Calculated properties

Calculations on a Ti atom (bonded to 1 O at 1.89 Å and 6 N at 2.07 to 2.33 Å; bonded to the added O; 2.1 Å into the electrode from the electrode's outer plane) at interstitial O (3.2 Å into the electrode from the electrode's outer plane) in a stack of amorphous HfO2 between TiN(001) electrodes with DFT (r2SCAN) (remark: one small model of the interface; the stack has a lower, rebuilt form) yield a Bader atomic charge QB(Ti) in the electronic ground state of 1.89 e.
Calculations on an excess Ti atom in non-crystalline Ti47N33O20 (seeded in the largest open-volume sites and relaxed, site-averaged) with DFT (r2SCAN) (remark: a learned potential made the glass) yield an electrons lost by Ti at its resting site (Bader analysis) of 1.65 e, a VB(Ti), relaxed site of 9.2 Å³, a local magnetic moment of Ti in the relaxed position of 0.0 μB and a nearest-neighbor distance of Ti in the relaxed structure of 2.02 angstrom.